| Crystal | Space group | System | Theory | Remark | Result |
|---|---|---|---|---|---|
| cubic boron arsenide | F-43m, #216 | O_As center, charge state +1, O relaxed off-center | GGA-PBEsol | from a small supercell, whose images affect the defect strongly | distance from O to B (the 2 nearest B among the neighbors of O and of its starting site) 1.48 Å; stretching force constant between O and B (the 2 nearest B among the neighbors of O and of its starting site) 11.2 eV/Å²; distance from O to B (the 3rd nearest B among the neighbors of O and of its starting site) 2.73 Å; stretching force constant between O and B (the 3rd nearest B among the neighbors of O and of its starting site) -1.4 eV/Å²; distance from O to B (the 4th nearest B among the neighbors of O and of its starting site) 2.76 Å; stretching force constant between O and B (the 4th nearest B among the neighbors of O and of its starting site) -1.4 eV/Å² |
| low-cristobalite SiO2(101) carrying 4.9 single (Q³) SiOH groups per 100 Å² | - | reaction O-H* + AlMe2(OiPr) → O-AlMe2* + iPrOH (first ligand exchange), in-plane supercell area of 1.63 nm² | RPBE//r²SCAN+rVV10 | not checked against measurements | adsorption energy before reaction (negative if bound) -0.31 eV; reaction energy (from the separated reactants to the separated products) -0.36 eV; reaction energy (from the separated reactants to the separated products, at the best site found) -0.52 eV; reaction energy (from the separated reactants to the adsorbed products, before desorption) -0.95 eV; desorption energy of the gaseous product 0.58 eV |
| zb-GaN:Zn,Nb with Zn on 8.33% and Nb on 4.17% of cation sites | - | zero stress, one Ga42Zn4Nb2N48 special quasirandom structure (SQS) | GGA-PBEsol | not checked against measurements | lattice constant a 4.521 Å |
| ditantalum nitride (Ta2N) | P-31m, #162 | Ag diffusion via vacancies, substitutional on the Ta site, paired with V_Ta | optB86b-vdW on r²SCAN geometries | not checked against measurements; activation energies built on it missed their lab check | migration barrier (within the (001) plane) 3.96 eV; upper bound on the migration barrier (in all three dimensions) 4.01 eV; top of the highest hop in which the guest moves (above the lowest guest-vacancy pair) 0.86 eV |
| low-density amorphous structure of InGaZnO4 at 4.75 grams per cubic centimetre | - | O atom (neighbours Zn at 2.08 Å (which has 4 O), In at 2.08 Å (5 O), In at 2.12 Å (4 O), Ga at 2.12 Å (5 O)), no defects, quench #6 | r²SCAN | not checked against measurements; a learned potential made the glass | initial-state O 1s binding-energy shift (relative to its element's mean in the defect-free film) 0.15 eV |
| Zr2Si | I4/mcm | Si vacancy | r²SCAN | this method missed its lab check on diffusion in compounds; a lower path may exist | migration barrier (in the basal plane) 5.61 eV; activation energy of diffusion, formation plus migration (in the basal plane, stoichiometric crystal at 300 °C) 8.12 eV |
| amorphous In-Ga-Zn oxide (In:Ga:Zn = 3:1:2) | - | O atom (bonded to 3 In; to 3 In and 1 Zn without the defect; 3.44 Å from the defect) at interstitial H (charge -1; as a hydroxyl; nearest metals Zn at 2.4 Å, Zn at 2.4 Å, Zn at 2.5 Å, In at 2.8 Å and In at 2.9 Å) | HSE06 on r²SCAN geometries | such values missed their lab check; a learned potential made the glass; metals trap two of the electrons, and in HSE06 such forms are almost never as stable as charge +1; the sign means little, as η is near 1 | quadrupole coupling C_Q of ¹⁷O 4.29 MHz |
| V_O + N near the interface of a-Al2O3 on a-InGaZnO4 | - | 5.1 Å into the a-Al2O3 from interface 1 | HSE | one site in one model; this method missed its lab check | isotropic N-14 hyperfine coupling of the atom with the most spin (charge state 0) 23.0 MHz |
| MoSi2 | I4/mmm | N on Si's site at the stacking fault on (110), with a shift of 1/4[1-11] | r²SCAN | not checked against measurements; a lower structure may be missing | segregation energy (on the site nearest the fault plane, negative if bound) -0.004 eV; segregation energy (on the lowest site near the fault, negative if bound) -0.293 eV |
| otherwise H-covered Si(110) | - | reaction SiH2CH3* + H* → SiH2* + CH4(g) (elimination from an adsorbed fragment; the group's CH3 leaves with the other site's H) at two bonded surface atoms (Si-SiH2CH3 and Si-H), 1.25 nm² cell | HSE06-D3(BJ)//r²SCAN+rVV10 | its k-points omit Γ, so the gap may be too wide | computed gap of the thin slab with its surface states (before the step) 2.49 eV; highest occupied level of the slab (before the step, relative to vacuum) -5.38 eV; lowest unoccupied level of the slab (before the step, relative to vacuum) -2.89 eV; computed gap of the thin slab with its surface states (at the transition state) 2.22 eV |
| an isolated pair of neutral C and Cr atoms | - | lowest electronic state found, relative to the separate atoms | scalar-relativistic Hartree-Fock | not checked against measurements | interaction energy (1.4 Å apart) 3.090 eV |
| LuRuGe | Pnma, #62 | relaxed using the r2SCAN functional, b the shortest axis and c the longest | HSE | - | mean Fermi velocity 3.81 ×10⁵ m/s |
| gas-phase reaction GaCl2(hfac) → GaCl2 + hfac | - | hfac: hexafluoroacetylacetonato | a collision-limit estimate on ωB97M(2)//PBE0-D3(BJ) | not checked against measurements | log10 of an upper bound on the high-pressure rate constant in s⁻¹ (200 °C) -27.0; log10 of an upper bound on the high-pressure rate constant in s⁻¹ (300 °C) -18.5; log10 of an upper bound on the high-pressure rate constant in s⁻¹ (400 °C) -12.6 |
| ruthenium (Ru) | P63/mmc, #194 | (0001)[1-100] shear at a constant hydrostatic pressure of 4 GPa, other stress components relaxed, stress and strain relative to the hydrostatic state | r²SCAN | - | strain normal to the plane (at 17.5% shear strain) 2.4 % |
| monoclinic (P21/c) ZrO2 with La on 6.25% of the cation sites and compensating vacancies on 1.56% of the O sites | - | clamped to the polar phase's (111) plane at -3% biaxial strain, in its own lowest orientation, one quasi-random Zr30La2O63 cell | r²SCAN+rVV10 | not checked against measurements | mean static permittivity (at fixed strain) 21.1; static permittivity normal to the film (at fixed strain, with its long axis at about 55° to the film's normal, its twofold axis at about 55° to the film's normal and the normal within its acute angle) 22.8; mean optical permittivity 4.92; lowest principal static permittivity (at fixed strain) 16.7; middle principal static permittivity (at fixed strain) 21.9; highest principal static permittivity (at fixed strain) 24.7 |
| the reaction MoOCl4* + Si* → MoOCl3* + SiCl* on Si-terminated Mo3Si(110) | - | - | rev-vdW-DF2 | this method puts whole depositions too far uphill | reaction energy (each species adsorbed separately) -0.31 eV |
| the aqueous equilibrium [VO(C2HO4)(OH)(H2O)2]⁺ ⇌ [VO(C2O4)(OH)(H2O)2] + H⁺ | - | ligand, in any protonation state: oxalate | LC-ωPBE-D3(BJ)/SMD//B3LYP-D4 with no outer waters and a literature proton hydration energy | the same calculation in ωB97M-V/SMD missed its lab check; the method's mean absolute error on like measurements is 4.1 log units | pKa at 25 °C -9.3 |
| a-HfO2 with a surface OH coverage of 6.7 per nm² | - | reaction O-[C4H12NSi]* + HfCpCl3 → O-Hf(C5H5)Cl2* + [C4H12NSi]Cl (HfCpCl3 = trichloro(cyclopentadienyl)hafnium) at a full inhibitor layer of bis(dimethylamino)dimethylsilane (bound by SiMe2(NMe2)2 + H* → SiC4H12N* + C2H7N; 1.7 per nm²), less one molecule per cell,, A = 1.19 nm² per cell | rev-vdW-DF2//r²SCAN+rVV10 | not checked against measurements; one patch of a glass that a learned potential made | transition-state energy (relative to the separated reactants) 1.15 eV; activation barrier (from the adsorbed state) 2.13 eV; reaction energy (from the separated reactants to the adsorbed products) -0.37 eV; reaction energy (from the separated reactants to the separated products) 0.29 eV |
| amorphous indium gallium zinc oxide with an atomic ratio of In:Ga:Zn = 1:1:2 | - | O atom (bonded to 2 In and 2 Zn; 2.74 Å from the defect) at an O vacancy (charge +2; the missing O was bonded to 3 In and 1 Zn; nearest metals In at 2.1 Å, In at 2.2 Å, Zn at 2.4 Å, In at 2.8 Å and Zn at 3.5 Å) | LAK on r²SCAN geometries | such values missed their lab check; a learned potential made the glass; includes a lasting rearrangement of the glass | quadrupole coupling C_Q of ¹⁷O -1.45 MHz |
| decomposition CH3N(C)CH2* → CH2N(C)CH2* + H* over Ni-terminated δ-Ni2Si(100), indexed with b < a < c | - | - | optB88-vdW//rev-vdW-DF2 | not checked against measurements | reaction energy (each species adsorbed separately) 0.43 eV |
| D022 NbPd3 | I4/mmm, #139 | - | RPBE + Boltzmann transport | the same calculation in r2SCAN missed its lab check | phonon-limited resistivity at 295 K (along a) 12.3 μΩ cm; phonon-limited resistivity at 295 K (along c) 22.7 μΩ cm; phonon-limited resistivity at 295 K (averaged over directions) 14.6 μΩ cm |
| the gas-phase reaction Ir(acac)(CO)2 → Ir(acac)(CO) + CO | - | acac: acetylacetonato | ωB97M-V//PBE0-D3(BJ) | not checked against measurements | bond dissociation enthalpy at 298 K 273.8 kJ/mol; Gibbs energy of reaction at 298 K and 1 bar 225 kJ/mol; Gibbs energy of reaction at 500 K and 1 bar 191 kJ/mol; Gibbs energy of reaction at 700 K and 1 bar 157 kJ/mol |
| the gas-phase ligand exchange SiH3N(CH3)2 + SiH3N(CH3)2 → SiH2(N(CH3)2)2 + SiH4 | - | - | ωB97X-D3(BJ) | - | reaction entropy at 298 K and 1 bar -36.1 J/(mol K); zero-point contribution to the reaction enthalpy -2.1 kJ/mol |
| titanium silicon carbide (Ti3SiC2) | P63/mmc, #194 | Ru_Ti center, most favorable crystallographically distinct site | optB86b-vdW on r²SCAN geometries | not checked against measurements | solution energy (against bulk Ru and bulk Ti) 1.96 eV |
| sphalerite-structure AlN:La (16.7 at.% of cations) | - | zero stress, one Al40La8N48 special quasirandom structure (SQS) | HSE06 on r²SCAN+rVV10 geometries | this method missed its lab check | computed band gap (counting any defect levels) 3.54 eV |
| sapphire (alumina) | - | Va_Al center, charge +1, spin 1, about C1 symmetry, nucleus: O with 4 Al at 1.86 to 1.99 Å, 2.3 Å from the atom with the most spin | PBEsol on HSE06 geometries | the state is in doubt | isotropic ¹⁷O hyperfine coupling a -8.85 MHz; axial ¹⁷O hyperfine coupling b (A∥ = a + 2b) -10.9 MHz; quadrupole coupling eQVzz/h of ¹⁷O 2.85 MHz; net spin on the atom (in its Voronoi cell) 0.131 electrons |
| thermal atomic layer deposition of NiSi on Ni/Si-terminated NiSi(111) using Ni(Me-amd)2 followed by SiH2I2 | - | doses: 10 Pa for 2 s then 100 Pa for 10 s, with 5 s purges, Me-amd: N,N'-dimethylacetamidinate | a mean-field microkinetic model on r²SCAN+rVV10//rev-vdW-DF2 (worse than guessing on published processes) | this model missed its lab check; growth from the precursor alone may be false; the precursor already loosens a ligand as it lands; the model has no sink for the precursor's carbon, so any that stays limits growth; some by-products' volatility is assumed; unlimited, CVD-like growth from an endless supply of gas, off the film's composition, with solid C favoured | net Ni growth per cycle (200 °C) 0.52 atoms/nm²; net Si growth per cycle (200 °C) 0.91 atoms/nm²; net Ni growth per cycle (400 °C) 990 atoms/nm²; net Si growth per cycle (400 °C) 100 atoms/nm² |
| HI* + O* → OH* + I* on the silicon-terminated (111) surface of NiSi2 | - | - | r²SCAN+rVV10//rev-vdW-DF2 | not checked against measurements | reaction energy (each species adsorbed separately) -2.50 eV |
| gaseous NiCl2(SMe2) | - | name: dichloro(dimethyl sulfide)nickel | ωB97M-V//ωB97X-D3(BJ) | not checked against measurements; spin-contaminated | vertical ionization energy 9.56 eV |
| gas-phase dissociation SbH2(SMe)⁻ → SbH(SMe)⁻ + H | - | - | ωB97M-V//ωB97X-D3(BJ) | not checked against measurements | dissociation energy at 0 K 1.45 eV |
| an adatom of Sb on free-standing monolayer 1T-PtSe2 | - | - | dielectric-dependent range-separated hybrid r²SCAN | - | highest stable charge 1 e; lowest stable charge -1 e |
| gas-phase ion-pair formation e⁻ + AcOEt → CH3C(O)OCH2⁺ + CH3⁻ + e⁻ | - | parent molecule: ethyl acetate | r²SCAN-D4//ωB97X-D3(BJ) | not checked against measurements | thermochemical threshold energy at 0 K 10.90 eV |